First-principles data

According to HSE06, calcium replacing aluminum complexed with silicon replacing aluminum (CaAl–SiAl) in corundum (Al2O3) (charge +2, spin 1, about C1 symmetry, nucleus: Al with 6 O at 1.80 to 2.20 Å, 2.2 Å from the atom with the most spin) has a ²⁷Al CQ of -6.82 MHz, an asymmetry of the EFG tensor of 0.82, a Voronoi spin population of the atom of -0.006 electrons, a PAW-sphere s spin population of the atom of -0.003 electrons, an integrated p spin density inside the atomic PAW sphere of -0.004 electrons and an atomic d spin population ρd (PAW sphere) of -0.001 electrons.
According to r2SCAN on HSE06 geometries, Ti on Al's site next to interstitial H in wurtzite AlN in P63mc (charge +1, spin 1/2, about Cs symmetry, nucleus: Al with 4 N at 1.88 to 1.90 Å, 3.21 Å from the atom with the most spin) (remark: this charge is never the stable one) has a ²⁷Al CQ of -1.56 MHz and a Voronoi spin population of the atom of 0.009 electrons.